crystal	space group	case	method	remark	isotropic ⁶⁹Ga hyperfine coupling a [MHz]	axial ⁶⁹Ga hyperfine coupling b (A∥ = a + 2b) [MHz]
wurtzite GaN	P63mc	Cd on Ga's site next to Ge on Ga's site, charge +1, spin 1/2, about C1 symmetry, nucleus: Ga with 4 N at 1.92 to 1.97 Å, 1.94 Å from the atom with the most spin	DD-PBE0 on HSE06 geometries	the isotropic part lacks core polarization	-84.6	1.59